Calculated properties

With HSE06 hybrid DFT, we obtain for NaLi2PBr6 (R-3, no. 148) a ΔEf of -1.12 eV atom⁻¹. With GGA-PBEsol, we obtain for Al3PAs2 (P3m1, no. 156) a ΔEf of -0.48 eV atom⁻¹. Calculations on Mg2Sc2Cu4B (I4/mmm, no. 139) with DFT-LDA (remark: doubtful: it includes the strain energy of another functional's geometry) yield a ΔEf of -0.02 eV atom⁻¹. Calculations on BaCuNiGa (R3m, no. 160) with HSE06 hybrid DFT yield a ΔEf of -0.20 eV atom⁻¹. With r2SCAN meta-GGA, we obtain for Sr3AsCl3 (Pm-3m, no. 221) a ΔEf of -2.35 eV atom⁻¹. With MS0, we obtain for Zn3HgS3Se (Amm2, no. 38) a ΔEf of -0.61 eV atom⁻¹. With rev-vdW-DF2, we obtain for ordered YSi0.5Ge1.5 (C2221, no. 20) (remark: doubtful: it includes the strain energy of another functional's geometry) a ΔEf of -0.56 eV atom⁻¹. With GGA-PBEsol, we obtain for Nb8Pd (I4/mmm, no. 139) a ΔEf of -0.09 eV atom⁻¹. With PET-OMAD-S (machine-learned potential), we obtain for CsLi2TeBr (I4mm, no. 107) a ΔEf of -1.33 eV atom⁻¹. Calculations on NbMoSeTe3 (P3m1) with vdW-DF-C09 yield a ΔEf of -0.46 eV atom⁻¹. With BEEF-vdW, we obtain for Al7P4Sb3 (R3, no. 146) a ΔEf of -0.39 eV atom⁻¹. Calculations on PtZn2Si (P63/mmc, no. 194) with r2SCAN+SOC yield a ΔEf of -0.35 eV atom⁻¹. Calculations on Rb2HgGeSe4 (I-42m, no. 121) with r2SCAN meta-GGA yield a ΔEf of -0.84 eV atom⁻¹. With r2SCAN+D4+SOC, we obtain for CsAuTe2Se (C2/c, no. 15) a ΔEf of -0.50 eV atom⁻¹. With PET-OMAD-S (machine-learned potential), we obtain for Pt2CuAg5 (I4/mmm, no. 139) a ΔEf of 0.04 eV atom⁻¹. With SevenNet-0+D3(BJ) (machine-learned potential), we obtain for YScCu2O2Se2 (P4mm, no. 99) a ΔEf of -1.96 eV atom⁻¹. With SCAN, we obtain for AlB3NAs3 (Pm, no. 6) (remark: doubtful: it includes the strain energy of another functional's geometry) a ΔEf of 0.18 eV atom⁻¹. With GGA-PBEsol, we obtain for TiNiSi4 (R-3m, no. 166) a ΔEf of -0.43 eV atom⁻¹. With r2SCAN meta-GGA, we obtain for LaRuGe2 (R-3m, no. 166) a ΔEf of -0.66 eV atom⁻¹. Calculations on Ti3Rh (Cmcm, no. 63) with PET-OMAD-S (machine-learned potential) yield a ΔEf of -0.46 eV atom⁻¹. With SOGGA11, we obtain for HfTi3Rh4As4 (P-43m, no. 215) a ΔEf of -1.10 eV atom⁻¹. With r2SCAN meta-GGA, we obtain for CuCo5 (P-62m, no. 189) a ΔEf of 0.05 eV atom⁻¹. With TM, we obtain for Rb6Te2SeS (P3) a ΔEf of -1.04 eV atom⁻¹. With r2SCAN meta-GGA, we obtain for YSc3P4 (Pm-3m, no. 221) a ΔEf of -1.70 eV atom⁻¹. Calculations on CuAu-type copper indium selenide with GGA-PBEsol yield a ΔEf of -0.40 eV atom⁻¹. Experimentally, CuInSe2 (I-42d) has a formation enthalpy of -200 kJ/mol, or -0.52 eV/atom. Calculations on K2CdCl2Br2 (I4/mmm, no. 139) with PET-OMat-S+D3(BJ) (machine-learned potential) yield a ΔEf of -1.73 eV atom⁻¹. With TPSS, we obtain for ordered Cd0.2Zn0.8O (R3m, no. 160) (remark: doubtful: it includes the strain energy of another functional's geometry) a ΔEf of -1.31 eV atom⁻¹. Calculations on Si3Se4 (C2/m) with BEEF-vdW (remark: doubtful: it includes the strain energy of another functional's geometry) yield a ΔEf of 0.01 eV atom⁻¹. With r2SCAN+rVV10, we obtain for BaSe3 (Cmcm) a ΔEf of -1.18 eV atom⁻¹. With HSE06 hybrid DFT, we obtain for Mo2S3Se (Pm) (remark: doubtful: it includes the strain energy of another functional's geometry) a ΔEf of -0.72 eV atom⁻¹. Calculations on Sn2Pb2S3Se (Cm, no. 8) with GGA-PBEsol yield a ΔEf of -0.51 eV atom⁻¹. With GGA-PBEsol, we obtain for HfNbVN3 (Cm, no. 8) a ΔEf of -1.32 eV atom⁻¹.